Calculated properties

| Crystal | System | Functional | Remark | Minimum interatomic distance between Ru of the adsorbed molecule and O of the substrate surface [Å] | Vertical position of the precursor's Ru atom relative to the topmost non-hydrogen atom of the unperturbed layer, positive above [Å] | Bader charge of the adsorbate [e] |
|---|---|---|---|---|---|---|
| non-crystalline SiO2 with 4.1 surface OH groups per square nanometer | RuO4 adsorbed on a full inhibitor layer of acetic acid (bound by AcOH + OH* → C2H3O2* + H2O; 3.4 per nm²), less one molecule per cell,, 1.45 nm² cell | r2SCAN+rVV10 | one patch of a glass that a learned potential made; the slab has a lower form | 2.97 | -1.4 | -0.03 |